Computed values

formula  case  theory  remark  defect formation energy at the lowest-energy site, q = 0 [eV]
an O vacancy in amorphous InGaZnO4 of low density (4.75 g/cm³)  168-atom sample no. 8, Fermi level at the conduction band minimum, against ½O2  r²SCAN  a learned potential made the glass; not checked against measurements  2.70